| Crystal | Space group | Case | Theory | Remark | Result |
|---|---|---|---|---|---|
| Sn2CaSrO6 | Fm-3m, no. 225 | - | GGA-PBEsol | - | average volume per atom 13.2 Å3/atom |
| MgGeV2O8 | Amm2, no. 38 | on the lattice of MgSiV2O8 | GGA-PBE | - | mean distance to the closest neighbouring atom 1.777 Å; average Ge-site bond length (4 nearest neighbors) 1.797 Å |
| yttrium monoaluminate | I4/mcm, no. 140 | at 2 GPa | PET-OMat-S (machine-learned potential) | - | enthalpy with the R-3c phase taken as zero 21.73 meV per atom |
| CrWN2 | P-3m1 | - | SevenNet-l3i5 (machine-learned potential) | - | average volume per atom 9.2 Å3/atom |
| Al4CuRu | P4/mmm, no. 123 | - | GGA-PBE | - | average DOS within approximately ±0.2 eV of the Fermi level 0.345 states/eV per atom |
| NiPtIr2Si4 | Pm, no. 6 | -1.2% biaxial strain in the (100) plane | GGA-PBEsol | - | longest Pt bond length in the first coordination shell 2.890 Å; strain perpendicular to the (100) plane 0.892 % |
| HfSn3S2Se6 | P3m1 | +1.6% biaxial strain in the (0001) plane | PBE+D3(BJ) | - | strain perpendicular to the (0001) plane -1.404 % |
| Ta3Sb2 | R-3m, no. 166 | - | MACE-MPA-0 (machine-learned potential) | without LO-TO splitting | highest Γ-point phonon frequency 168 cm^-1 |